Calculated properties

formula & case & functional & remark & result \\
\hline
porous organosilica glass (SiCOH) with Me/Si = 2/3 (simulation cell: Si₂₇C₁₈O₄₅H₅₄) & reaction Si-O + H2O → Si-OH + H-O of one molecule with one Si-O bond, on average for 3 bonds taken as representative & PBE0-D3(BJ) on r2SCAN+rVV10 geometries & barely checked against measurements; the glass is a bond-switching model; probably about 0.2 eV too low, to judge by coupled cluster on molecules & transition-state energy (relative to the free gas and the empty glass) 1.46 eV; activation barrier (from the molecule's lowest state beside the bond) 1.79 eV \\
clean tungsten (110) surface & reaction Hf(OtBu)4 → C16H35HfO4* + H* (by C-H scission; Hf(OtBu)4 = tetrakis(tert-butoxo)hafnium) at a full inhibitor layer of ethanol (bound by EtOH → C2H5O* + ½ H2; 6.7 per nm²), 1.48 nm² surface unit cell & r2SCAN+rVV10 & not checked against measurements; an unconfirmed saddle & transition-state energy (relative to the separated reactants) 1.87 eV; activation barrier (from the adsorbed state) 2.65 eV; shift of the transition-state energy by the inhibitor (inhibited less uninhibited surface, each at its best site) 4.78 eV \\